Simulation summary

r2SCAN+rVV10 gives EuFe2PAs (I4mm) (-2.4% uniaxial strain along [100], other dimensions held) a net moment of 2.04 μB per atom.

GGA-PBEsol predicts that TiSiC2 (P63mc, No. 186) has an energy of formation of -0.11 eV per atom.

SevenNet-l3i5 (machine-learned potential) predicts that Fe5Mo3 (Im-3m, No. 229) has a shear modulus (Hill average) of 77.16 GPa, a Young's modulus (Hill average) of 208.6 GPa, an elastic constant C11 of 285.7 GPa, an elastic constant C12 of 208.7 GPa and an elastic constant C44 of 122.5 GPa.

Stillinger-Weber (force field) predicts that ordered Cd0.25Zn0.75S0.5Se0.5 (R3m, No. 160) has a bulk modulus of 73 GPa.

PET-OMat-S (machine-learned potential) gives ordered Sc0.75In0.25N (R-3m, No. 166) an elastic constant C44 of 98.61 GPa.

GFN1-xTB (tight binding) gives ordered W0.75Mo0.25S2 (Imm2, No. 44) (+2% strain applied along the [100] axis) a mean electron mass of 0.80 electron masses.

GGA-PBE gives La2RuAlO6 (P4/mmm, No. 123) (5 GPa) a computed band gap of 0.00 eV.

mBJ gives ZnCdIn4Se8 (C2) a computed smallest direct gap of 1.981 eV.